wurtzite AlN doped with 8.33% Sc on the cation sites, (0001) growth plane, +3% biaxial strain, disorder represented by a single quasi-random Al<sub>44</sub>Sc<sub>4</sub>N<sub>48</sub> supercell by LDA (remark: not checked against measurements) → longitudinal wave velocity along the c axis at constant electric displacement 9.55 km s⁻¹
wurtzite-type AlN containing Hf at 18.8% of cation sites and charge-balancing cation vacancies at 6.25% of cation sites, fully relaxed, single Al<sub>36</sub>Hf<sub>9</sub>N<sub>48</sub> SQS by r²SCAN+rVV10 → longitudinal wave velocity along the c axis at constant electric displacement 7.57 km s⁻¹
wurtzite GaN doped with 33.3% Gd on the cation sites, (0001) growth plane, +2% biaxial strain, disorder represented by a single quasi-random Ga<sub>32</sub>Gd<sub>16</sub>N<sub>48</sub> supercell by PBEsol (remark: not checked against measurements) → longitudinal wave velocity along the c axis at constant electric displacement 5.69 km s⁻¹
wurtzite-type AlN with calcium substituted on 16.7% and vanadium on 8.33% of the cation sites, fully relaxed, single Al<sub>36</sub>Ca<sub>8</sub>V<sub>4</sub>N<sub>48</sub> SQS by HSE06 → longitudinal wave velocity along the c axis at constant electric displacement 9.24 km s⁻¹
wurtzite Ga0.75Sc0.25N with B on 12.5% of the cation sites, stress-free, one quasi-random Ga30Sc12B6N48 cell by r2SCAN (remark: not checked against measurements) → longitudinal wave velocity along the c axis at constant electric displacement 7.44 km s⁻¹
wurtzite-type GaN with zinc substituted on 8.33% and tin on 8.33% of the cation sites, fully relaxed, single Ga<sub>40</sub>Zn<sub>4</sub>Sn<sub>4</sub>N<sub>48</sub> SQS by r2SCAN (remark: not checked against measurements) → longitudinal wave velocity along the c axis at constant electric displacement 7.71 km s⁻¹
wurtzite AlN doped with 33.3% Y on the cation sites, (0001) growth plane, +3% biaxial strain, disorder represented by a single quasi-random Al<sub>32</sub>Y<sub>16</sub>N<sub>48</sub> supercell by LDA (remark: not checked against measurements) → longitudinal wave velocity along the c axis at constant electric displacement 7.74 km s⁻¹
wurtzite-type Al<sub>0.67</sub>Sc<sub>0.33</sub>N with zinc substituted on 4.17% and silicon on 4.17% of the cation sites, fully relaxed, single Al<sub>28</sub>Sc<sub>16</sub>Si<sub>2</sub>Zn<sub>2</sub>N<sub>48</sub> SQS by r²SCAN+rVV10 → longitudinal wave velocity along the c axis at constant electric displacement 8.64 km s⁻¹
wurtzite ZnS doped with 8.33% Mg on the cation sites, fully relaxed, single Zn<sub>44</sub>Mg<sub>4</sub>S<sub>48</sub> SQS by r2SCAN (remark: not checked against measurements) → longitudinal wave velocity along the c axis at constant electric displacement 6.08 km s⁻¹
wurtzite Al0.75Sc0.25N with Mg on 4.17% of the cation sites and Zr on 4.17% of the cation sites, stress-free, one quasi-random Al32Sc12Zr2Mg2N48 cell by r²SCAN+rVV10 → longitudinal wave velocity along the c axis at constant electric displacement 8.90 km s⁻¹
wurtzite Al<sub>0.67</sub>Sc<sub>0.33</sub>N doped with 8.33% Ga on the cation sites, (0001) growth plane, -3% biaxial strain, disorder represented by a single quasi-random Al<sub>28</sub>Sc<sub>16</sub>Ga<sub>4</sub>N<sub>48</sub> supercell by r²SCAN+rVV10 (remark: not checked against measurements) → longitudinal wave velocity along the c axis at constant electric displacement 9.22 km s⁻¹
boron-doped wurtzite AlN, 16.7% of cation sites, column-ordered along the c direction, Al<sub>40</sub>B<sub>8</sub>N<sub>48</sub> cell at its equilibrium lattice parameters by PBEsol → longitudinal wave velocity along the c axis at constant electric displacement 10.86 km s⁻¹